Simulation summary

Q: What does r²SCAN+rVV10 give for a (110)-oriented surface of CdMg3Te4 (space group I-42m, no. 121) (atoms: as cut, against: water)?
A: The semilocal ionisation energy is 5.22 eV and the semilocal electron affinity is 2.53 eV.

Task: estimate the DFT-r2SCAN result for a (111)-oriented surface of Co2MnTa (space group Fm-3m, no. 225).
Answer: surface energy 3.0 J/m²

Q: What does r²SCAN+rVV10 give for Al8O7Cl8 (space group Pmm2, no. 25)?
A: The bulk modulus is 50 GPa.

Task: estimate the DFT-r2SCAN result for SnPtCa (space group P-62m, no. 189).
Answer: density 8.88 g/cm³, energy above competing phases 41 meV/atom, cohesive energy 4.62 eV/atom and states at Fermi level 0.39 per eV per atom

Task: estimate the r²SCAN+rVV10 result for Ga2SbAs (space group I-42d).
Answer: density 5.51 g/cm³, energy above competing phases 17 meV/atom and cohesive energy 3.29 eV/atom

Task: estimate the DFT-PBEsol result for TiBe2Sr4BaN6 (space group P4/nmm, no. 129).
Answer: calculated least direct gap 0.36 eV

Task: estimate the DFT-HSE06 result for AlBiO3 (space group R-3, no. 148).
Answer: magnetic moment 0.0 μB per atom

Task: estimate the DFT-r2SCAN result for Ir2InB (space group P-62m).
Answer: magnetic moment 0.0 μB per atom